Calculated properties

According to r2SCAN, monoclinic Ga5 Ni2 Sc4 (P2/m, #10) has a principal EFG component V_zz at the Ni site of 6.88 ×10²¹ V/m², a Ni-site field-gradient asymmetry parameter of 0.37, an abs(C_Q) for Ni of 26.9 MHz and a highest nuclear quadrupole resonance frequency of nickel of 13.8 MHz.

At the r2SCAN+rVV10 level, trigonal Ag1 Cl6 Rb1 Tc1 (P-31c, #163) shows a principal EFG component V_zz at the Rb site of -1.83 ×10²¹ V/m², a Rb-site field-gradient asymmetry parameter of 0.01, an abs(C_Q) for Rb of 5.90 MHz, a highest nuclear quadrupole resonance frequency of rubidium of 2.95 MHz, a principal EFG component V_zz at the Ag site of 2.51 ×10²¹ V/m² and an Ag-site field-gradient asymmetry parameter of 0.00.